First-principles data

DFT-r2SCAN predicts that tetragonal V$_3$Ru$_2$Rh intermetallic (P4/mmm) has a formation energy of -0.30 eV/atom.

DFT-r2SCAN gives monoclinic yttrium platinum indium germanide Y$_4$PtInGe$_4$ (C2/m) a formation energy of -0.97 eV/atom.

r2SCAN+rVV10 gives monoclinic ClI$_5$Tl$_5$ (C2/m) a formation energy of -0.68 eV/atom.

DFT-r2SCAN gives CaNbRu (P4/nmm) a formation energy of -0.10 eV/atom.

r2SCAN+rVV10 gives monoclinic thallium strontium plutonium bromide TlSr$_2$PuBr$_8$ (P2/m) a formation energy of -1.95 eV/atom.

DFT-r2SCAN gives Mg₂CoRuGe₂ (No. 72) a formation energy of -0.29 eV/atom.

r2SCAN+U+rVV10 gives orthorhombic BrCl$_5$CrCs$_2$ (Fmm2) a formation energy of -1.64 eV/atom.

DFT-r2SCAN predicts that tetragonal Ti$_5$Pt$_3$ intermetallic (P$\bar{4}$m2) has a formation energy of -0.87 eV/atom.